Calculated properties

Q: What does B2GP-PLYP-D3(BJ)//ωB97X-D3(BJ) give for the reaction MoClBr3(g) + e⁻ → MoClBr2⁺(g) + Br⁻(g) + e⁻ (remark: not checked against measurements)?
A: The 0 K thermochemical limit for the reaction is 8.37 eV.

Task: estimate the DFT (PBEsol) result for the band of the O-H stretch of weakly hydrogen-bonded OH bonded to two Al (mixed with the O-H stretch of hydrogen-bonded OH bonded to two Al; one mode per cell) at the reacting site after the step O-H* + MoF6 → O-MoF5* + HF on surface-hydroxylated α-Al2O3(0001) with bridge-bonded OH at an areal density of 15.3 nm⁻² (1.4 nm² cell) (remark: such values missed their lab check in r2SCAN+rVV10; the product may have lower forms).
Answer: harmonic vibrational wavenumber ν̃ 3677 cm⁻¹